{"compound": "BaPtSnGe2", "space_group": "I4mm", "method": "HISS", "mean density of states in a window of roughly ±0.4 eV centred on E_F [states/eV per atom]": 0.293}
{"compound": "ordered W0.5Mo1.5N", "space_group": "P-4m2", "system": "point defect V_Mo⁰ (site 2 of 3), cell size N_atoms = 24", "method": "r²SCAN+SOC", "mean density of states in a window of roughly ±0.4 eV centred on E_F [states/eV per atom]": 0.513}
{"compound": "AgAl7", "space_group": "P4/mmm", "system": "point defect V_Ag⁰, cell size N_atoms = 32", "method": "r²SCAN", "remark": "doubtful", "mean density of states in a window of roughly ±0.4 eV centred on E_F [states/eV per atom]": 0.352}
{"compound": "TaS2 (tantalum disulfide)", "space_group": "R-3m", "system": "point defect Bi_Ta, 1/8 substitution", "method": "r²SCAN-L", "mean density of states in a window of roughly ±0.4 eV centred on E_F [states/eV per atom]": 0.446}
{"compound": "Ag6GaSn", "space_group": "P4/mmm", "system": "point defect Pb_Ag (next to 8 Ag and 4 Ga), 1/24 substitution", "method": "r²SCAN+rVV10", "remark": "doubtful", "mean density of states in a window of roughly ±0.4 eV centred on E_F [states/eV per atom]": 0.293}
{"compound": "orthorhombic ruthenium diboride", "system": "point defect Mo_Ru, 1/8 substitution", "method": "LAK", "remark": "doubtful: the average over energy may be far from the value at the Fermi level itself, and can even change the other way", "mean density of states in a window of roughly ±0.4 eV centred on E_F [states/eV per atom]": 0.185}
{"compound": "Mo3B2", "space_group": "P4/mbm", "system": "point defect Co_Mo (12-fold site), 1/18 substitution", "method": "r²SCAN", "mean density of states in a window of roughly ±0.4 eV centred on E_F [states/eV per atom]": 0.492}
{"compound": "Pt2Te", "space_group": "P63/mmc", "method": "HSE", "mean density of states in a window of roughly ±0.4 eV centred on E_F [states/eV per atom]": 0.372}
{"compound": "Y2Pt3AlSi4", "space_group": "P-4m2", "system": "neutral N interstitial, 30-atom cell", "method": "GGA-PBEsol", "mean density of states in a window of roughly ±0.4 eV centred on E_F [states/eV per atom]": 0.315}
{"compound": "Ti2Al5", "space_group": "I4/mmm", "method": "TPSS", "mean density of states in a window of roughly ±0.4 eV centred on E_F [states/eV per atom]": 0.692}
{"compound": "TaPtSSe3", "space_group": "P3m1", "system": "Cl substituting for Se (site 3 of 3), 1 in 12", "method": "r²SCAN+D3(BJ)", "mean density of states in a window of roughly ±0.4 eV centred on E_F [states/eV per atom]": 0.414}
{"compound": "Sr2MgPd4Si3", "space_group": "P-4m2", "system": "point defect Ge_Si (4-fold site), 1/12 substitution", "method": "HSE", "mean density of states in a window of roughly ±0.4 eV centred on E_F [states/eV per atom]": 0.418}
{"compound": "YFe3Ni2", "space_group": "P6/mmm", "system": "neutral Y-on-Fe antisite, 36-atom cell", "method": "r²SCAN+rVV10", "mean density of states in a window of roughly ±0.4 eV centred on E_F [states/eV per atom]": 0.774, "spin polarization P close to the Fermi level [%]": -53.96, "total magnetization of the cell [μ_B]": 47.57, "highest spin moment of any atom [μ_B]": 2.853}
{"compound": "monoclinic tantalum ditelluride", "space_group": "C2/m", "method": "rVV10", "mean density of states in a window of roughly ±0.4 eV centred on E_F [states/eV per atom]": 0.435}
{"compound": "Ti17CuAg9", "space_group": "I4mm", "method": "rMS-RPBEl", "mean density of states in a window of roughly ±0.4 eV centred on E_F [states/eV per atom]": 0.759}
{"compound": "Fe4Pt3Pd", "space_group": "P4/mmm", "system": "point defect V_Pd⁰, cell size N_atoms = 32", "method": "GGA-PBEsol", "mean density of states in a window of roughly ±0.4 eV centred on E_F [states/eV per atom]": 0.820, "spin polarization P close to the Fermi level [%]": -40.04, "total magnetization of the cell [μ_B]": 51.84, "highest spin moment of any atom [μ_B]": 2.946}
{"compound": "Sc3AgIn2", "space_group": "P-3m1", "method": "r²SCAN", "mean density of states in a window of roughly ±0.4 eV centred on E_F [states/eV per atom]": 0.739}
{"compound": "CoCu6", "space_group": "R-3m", "system": "point defect Ag_Cu (site 1 of 3), with 4.17% silver", "method": "GGA-PBEsol", "mean density of states in a window of roughly ±0.4 eV centred on E_F [states/eV per atom]": 0.517, "spin polarization P close to the Fermi level [%]": -36.74, "total magnetization of the cell [μ_B]": 6.004, "highest spin moment of any atom [μ_B]": 1.574}
{"compound": "D022 tantalum trialuminide", "space_group": "I4/mmm", "system": "point defect Zr_Ta, 1/9 substitution", "method": "v2-sregTM", "mean density of states in a window of roughly ±0.4 eV centred on E_F [states/eV per atom]": 0.202}
{"compound": "TaGe2 (tantalum digermanide)", "space_group": "P3212", "system": "point defect Zn_Ge, 1/18 substitution", "method": "r²SCAN", "remark": "doubtful: the average over energy may be far from the value at the Fermi level itself, and can even change the other way", "mean density of states in a window of roughly ±0.4 eV centred on E_F [states/eV per atom]": 0.285}
{"compound": "Sr2Ni5PdSn", "space_group": "Cm", "method": "r²SCAN", "mean density of states in a window of roughly ±0.4 eV centred on E_F [states/eV per atom]": 0.981, "polycrystalline shear modulus in the Voigt-Reuss-Hill approximation [GPa]": 26.52, "E_Hill [GPa]": 72.23, "ΔH_mix relative to Sr2Pd6Sn (C2/m) and Sr2Ni6Sn (C2/m) [meV atom⁻¹]": 9.735, "Voigt-Reuss-Hill Poisson ratio ν_VRH": 0.362, "longitudinal wave speed c_L in a polycrystal [km s⁻¹]": 4.091}
{"compound": "LaRhSn3", "space_group": "I4mm", "system": "point defect V_Sn⁰ (9-fold site), cell size N_atoms = 25", "method": "optB88-vdW", "mean density of states in a window of roughly ±0.4 eV centred on E_F [states/eV per atom]": 0.400}
{"compound": "YMn2Ge2", "space_group": "I4/mmm", "system": "neutral Y-on-Mn antisite, 25-atom cell", "method": "GGA-PBEsol", "mean density of states in a window of roughly ±0.4 eV centred on E_F [states/eV per atom]": 0.626, "spin polarization P close to the Fermi level [%]": -11.00, "total magnetization of the cell [μ_B]": 17.56, "highest spin moment of any atom [μ_B]": 2.186}
{"compound": "Ti5Ge3O", "space_group": "P63/mcm", "system": "V substituting for Ti (8-fold site), 1 in 20", "method": "r²SCAN+SOC", "mean density of states in a window of roughly ±0.4 eV centred on E_F [states/eV per atom]": 0.523}
{"compound": "La3ScZn4", "space_group": "P4/mmm", "system": "neutral Zn-on-La antisite (12-fold site), 32-atom cell", "method": "r²SCAN", "mean density of states in a window of roughly ±0.4 eV centred on E_F [states/eV per atom]": 0.866}
{"compound": "MgTi2C", "space_group": "P63/mmc", "system": "neutral Ti vacancy, 32-atom cell", "method": "LDA", "mean density of states in a window of roughly ±0.4 eV centred on E_F [states/eV per atom]": 0.801}
{"compound": "Hf2Zr2Ni3As8", "space_group": "P-4m2", "method": "MS2", "mean density of states in a window of roughly ±0.4 eV centred on E_F [states/eV per atom]": 0.393}
{"compound": "HfPd3Te7Se", "space_group": "P3m1", "system": "point defect Br_Te (site 2 of 7), 1/21 substitution", "method": "LDA", "mean density of states in a window of roughly ±0.4 eV centred on E_F [states/eV per atom]": 0.437}
{"compound": "MgTiFe4", "space_group": "F-43m", "system": "point defect Mn_Ti, 1/4 substitution", "method": "r²SCAN", "remark": "doubtful", "mean density of states in a window of roughly ±0.4 eV centred on E_F [states/eV per atom]": 0.793, "spin polarization P close to the Fermi level [%]": -48.30, "total magnetization of the cell [μ_B]": 36.8, "highest spin moment of any atom [μ_B]": 3.845}
{"compound": "TiSi3TaC5", "space_group": "P3m1", "system": "neutral Li interstitial, 40-atom cell", "method": "HSE", "mean density of states in a window of roughly ±0.4 eV centred on E_F [states/eV per atom]": 0.143}
{"compound": "Sc3ZnO", "space_group": "P63/m", "method": "LDA", "mean density of states in a window of roughly ±0.4 eV centred on E_F [states/eV per atom]": 0.855}
{"compound": "La2Pd3Ga4Sn", "space_group": "P-4m2", "system": "point defect La_Ga⁰ (site 3 of 3), cell size N_atoms = 30", "method": "GGA-PBEsol", "mean density of states in a window of roughly ±0.4 eV centred on E_F [states/eV per atom]": 0.521}